* Mo atom inserted into amorphous W50Si20N30, relaxed from the largest voids, mean over sites: r2SCAN meta-GGA (remark: not checked against measurements; a learned potential made the glass; the glass settled further at some sites) solution energy (against bulk Mo) 0.38 eV
* nitrogen vacancy near the interface of (0001)-oriented GaN with Al2O3, 1.5 Å into the GaN from interface 1, the Ga face, (0001), of GaN against Al2O3: HISS (remark: one site in one model; the defect moves or rebonds away from this site; includes a wider rearrangement of the stack; the same calculation in HSE06 missed its lab check) transition level above valence band of GaN (+3/+1) 1.91 eV, transition level above valence band of GaN (+1/-1) 3.90 eV
* N2 on N-precovered Rh(111) (6.0 N/nm²), 1.01 nm² cell: rev-vdW-DF2 (remark: this method missed its lab check on clean surfaces; the layer has a lower arrangement that the search missed) adsorption energy (negative if bound) -0.58 eV, change in adsorption energy from the clean surface (positive if weaker) 0.05 eV
* Si, technetium on a lattice site, charge +1, spin 1, about Td symmetry, nucleus: Tc with 4 Si at 2.41 to 2.42 Å, part of the defect and with the most spin: HSE06 hybrid DFT (remark: transition-metal guests' couplings missed their lab check; not fully relaxed; the orbital term is left out, and may be large) principal ⁹⁹Tc hyperfine value (smallest in size) -154 MHz, principal ⁹⁹Tc hyperfine value (middle in size) -154 MHz, principal ⁹⁹Tc hyperfine value (largest in size) -154 MHz, core-polarization part of the isotropic ⁹⁹Tc hyperfine coupling -70.7 MHz